r²SCAN run on polar orthorhombic (Pca21) HfO2 with Cd on 9.38% of the cation sites and compensating vacancies on 4.69% of the O sites, stress-free, one quasi-random Hf29Cd3O61 cell (remark: not checked against measurements) finished: Hill bulk modulus = 204 GPa, Hill shear modulus = 85 GPa
r²SCAN run on amorphous InGaZnO₄ quenched at 3 K/ps, O atom (bonded to 1 In, 1 Ga and 2 Zn; 3.06 Å from the defect) at interstitial H (charge +1; as a hydroxyl; nearest metals Ga at 2.5 Å, Zn at 2.7 Å, Zn at 2.7 Å, In at 2.8 Å and Zn at 2.8 Å) (remark: such values missed their lab check; a learned potential made the glass) finished: quadrupole coupling C_Q of ¹⁷O = -2.91 MHz, field-gradient asymmetry η = 0.73
DFT-LDA run on bilayer of H-WSTe (S-W-Te from the bottom) on MoSe2 midway between AbA BcB and AbA CaC stacking, stacking order: bottom → top, anions: uppercase, in-plane lattices: strained to match (remark: not checked against measurements) finished: energy relative to AbA BcB stacking = 25.66 meV per unit cell, interlayer spacing between the facing atomic planes = 3.068 Å, electrostatic potential step (vacuum above minus below) = 1338.6 mV
scalar-relativistic r2SCAN run on an isolated pair of neutral Xe and Tl atoms, lowest electronic state found, positive if the Tl end is positive finished: dipole moment (2.6 Å apart) = -2.51 D, dipole moment (2.8 Å apart) = -1.99 D, dipole moment (3 Å apart) = -1.55 D, dipole moment (3.25 Å apart) = -1.10 D, dipole moment (3.5 Å apart) = -0.77 D
r2SCAN-D4//ωB97X-D3(BJ) run on product complex of the gas-phase ligand exchange Rh(C2H4)2Cp + AlH3 → RhH(C2H4)2 + AlH2Cp, spin singlet (remark: not checked against measurements) finished: enthalpy at 298 K relative to the separated reactants = -85.3 kJ/mol
r²SCAN run on amorphous InGaZnO_x (In/Ga/Zn molar ratio 5/1/6), In atom (bonded to 6 O; to 7 O without the defect; 2.90 Å from the defect) at interstitial H (charge +1; as a hydroxyl; nearest metals Zn at 2.2 Å, Zn at 2.3 Å, Zn at 2.4 Å, In at 2.8 Å and In at 2.9 Å) (remark: such values missed their lab check, which had only other elements; a learned potential made the glass) finished: quadrupole coupling C_Q of ¹¹⁵In = -286 MHz, field-gradient asymmetry η = 0.70
r²SCAN run on amorphous Ga₂O₃, O atom (bonded to 3 Ga; 3.97 Å from the defect) at an O vacancy holding two H (charge 0; as two H on metals; the missing O was bonded to 3 Ga; nearest metals Ga at 1.7 Å, Ga at 1.9 Å, Ga at 2.1 Å, Ga at 2.9 Å and Ga at 3.2 Å) (remark: not checked against measurements; a learned potential made the glass; with the core hole its sign may differ) finished: initial-state O 1s binding-energy shift (relative to its element's mean in the defect-free film) = -0.23 eV, initial-state O 1s binding-energy shift (relative to the same atom without the defect) = -0.04 eV
transition-state theory on optB88-vdW//r2SCAN+rVV10 run on clean TiN(100), H2O adsorbed on a full inhibitor layer of acetic acid (bound by AcOH → C2H3O2* + ½ H2; 5.6 per nm²), simulation cell cross-section 1.78 nm² (remark: r2SCAN+rVV10 missed its lab check on layers' densities and losses) finished: Arrhenius activation energy of molecular desorption (250 °C) = 0.59 eV, log10 of the rate constant of molecular desorption in s⁻¹ (150 °C) = 8.7, log10 of the rate constant of molecular desorption in s⁻¹ (250 °C) = 10.0, log10 of the rate constant of molecular desorption in s⁻¹ (350 °C) = 10.9, log10 of the rate constant of molecular desorption in s⁻¹ (450 °C) = 11.6